Pt$_{2}$IrGa (No. 129) by DFT-r2SCAN -> crystal density 18.45 g cm⁻³, energy relative to competing phases 133 meV/atom, crystal binding energy relative to isolated atoms 5.63 eV/atom, Fermi-level density of states 0.57 per eV per atom
Cs$_{2}$Li$_{5}$Pt$_{10}$ (No. 38), (1 0 0)-oriented surface, another termination by DFT-PBE -> surface energy 0.60 J m-2